We ran r2SCAN+rVV10 on Si0.58La0.25Al0.17O0.804N0.658 glass (remark: a learned potential made the glass) and found that its density d is 4.00 g cm⁻³.